Simulation summary

At the Stillinger-Weber (force field) level, CdZn$_3$S$_3$Se (R3m) shows a B$_0$ of 82 GPa. At the MACE-MPA-0 (machine-learned potential) level, Ge$_5$C$_3$ (P$\bar{4}$3m) shows a B$_0$ of 178 GPa. At the DFT (PBE) level, In2AsSb (P-4m2) shows a B$_0$ of 42 GPa. At the WC level, LaH2F (P6/mmm) shows a B$_0$ of 58 GPa.